Calculated properties

Within r2SCAN+rVV10, BaAgBi2 (P4/nmm) is found to have an intensity reflection coefficient at 450 nm of 33 %, an intensity reflection coefficient at 550 nm of 17 %, an intensity reflection coefficient at 633 nm of 50 % and an intensity reflection coefficient at 650 nm of 56 %.

Within r2SCAN meta-GGA, Ag10 Sr1 Y1 (Pmmm, #47) is found to have an intensity reflection coefficient at 450 nm of 60 %, an intensity reflection coefficient at 550 nm of 76 %, an intensity reflection coefficient at 633 nm of 80 % and an intensity reflection coefficient at 650 nm of 80 %.

Co1 Fe15 (Pm-3m, #221) was studied in r2SCAN meta-GGA, where its intensity reflection coefficient at 450 nm equals 50 %, its intensity reflection coefficient at 550 nm equals 51 %, its intensity reflection coefficient at 633 nm equals 53 % and its intensity reflection coefficient at 650 nm equals 53 %.

Al2 Ca2 Cu3 (C2/m, #12) was studied in r2SCAN meta-GGA, where its intensity reflection coefficient at 450 nm equals 49 %, its intensity reflection coefficient at 550 nm equals 55 %, its intensity reflection coefficient at 633 nm equals 62 % and its intensity reflection coefficient at 650 nm equals 63 %.

Within r2SCAN meta-GGA, Ag1 O3 Pt1 (Fd-3m, #227) is found to have an intensity reflection coefficient at 450 nm of 29 %, an intensity reflection coefficient at 550 nm of 19 %, an intensity reflection coefficient at 633 nm of 15 % and an intensity reflection coefficient at 650 nm of 15 %.

Within r2SCAN meta-GGA, Cs2Rb4Au2O (I4/mmm) is found to have an intensity reflection coefficient at 450 nm of 8 %, an intensity reflection coefficient at 550 nm of 5 %, an intensity reflection coefficient at 633 nm of 1 % and an intensity reflection coefficient at 650 nm of 3 %.

Within r2SCAN meta-GGA, Ba4 Ga3 Pt2 (C2/m, #12) is found to have an intensity reflection coefficient at 450 nm of 40 %, an intensity reflection coefficient at 550 nm of 52 %, an intensity reflection coefficient at 633 nm of 53 % and an intensity reflection coefficient at 650 nm of 54 %.

Within r2SCAN+rVV10, As2 La3 Se1 (Immm, #71) is found to have an intensity reflection coefficient at 450 nm of 28 %, an intensity reflection coefficient at 550 nm of 30 %, an intensity reflection coefficient at 633 nm of 28 % and an intensity reflection coefficient at 650 nm of 27 %.

N3 Sc2 Ta1 (Pnma, #62) was studied in r2SCAN meta-GGA, where its intensity reflection coefficient at 450 nm equals 15 %, its intensity reflection coefficient at 550 nm equals 76 %, its intensity reflection coefficient at 633 nm equals 84 % and its intensity reflection coefficient at 650 nm equals 85 %.

AgSb2As (P4mm) was studied in r2SCAN meta-GGA, where its intensity reflection coefficient at 450 nm equals 71 %, its intensity reflection coefficient at 550 nm equals 84 %, its intensity reflection coefficient at 633 nm equals 82 % and its intensity reflection coefficient at 650 nm equals 82 %.

Sc4In3Sn (Pmm2) was studied in r2SCAN meta-GGA, where its intensity reflection coefficient at 450 nm equals 38 %, its intensity reflection coefficient at 550 nm equals 45 %, its intensity reflection coefficient at 633 nm equals 48 % and its intensity reflection coefficient at 650 nm equals 48 %.

Al6 Nb1 W1 (P4/mmm, #123) was studied in r2SCAN meta-GGA, where its intensity reflection coefficient at 450 nm equals 55 %, its intensity reflection coefficient at 550 nm equals 49 %, its intensity reflection coefficient at 633 nm equals 51 % and its intensity reflection coefficient at 650 nm equals 51 %.

Al4 Pt1 Rh1 Sr2 (Amm2, #38) was studied in r2SCAN meta-GGA, where its intensity reflection coefficient at 450 nm equals 37 %, its intensity reflection coefficient at 550 nm equals 49 %, its intensity reflection coefficient at 633 nm equals 59 % and its intensity reflection coefficient at 650 nm equals 60 %.

C3 Mo1 Sc2 (Pbam, #55) was studied in r2SCAN meta-GGA, where its intensity reflection coefficient at 450 nm equals 40 %, its intensity reflection coefficient at 550 nm equals 39 %, its intensity reflection coefficient at 633 nm equals 45 % and its intensity reflection coefficient at 650 nm equals 46 %.

Within r2SCAN meta-GGA, Mo2 V1 W1 (P4/mmm, #123) is found to have an intensity reflection coefficient at 450 nm of 56 %, an intensity reflection coefficient at 550 nm of 57 %, an intensity reflection coefficient at 633 nm of 60 % and an intensity reflection coefficient at 650 nm of 61 %.

Al1 Ge1 Mg1 (Pnma, #62) was studied in r2SCAN meta-GGA, where its intensity reflection coefficient at 450 nm equals 65 %, its intensity reflection coefficient at 550 nm equals 59 %, its intensity reflection coefficient at 633 nm equals 56 % and its intensity reflection coefficient at 650 nm equals 57 %.